r²SCAN predicts that Ba2YGa [Cmcm] has a computed band gap of 0.00 eV.
r2SCAN+U predicts that ZnFe2O3 [F222] has a density of 5.11 g/cm³.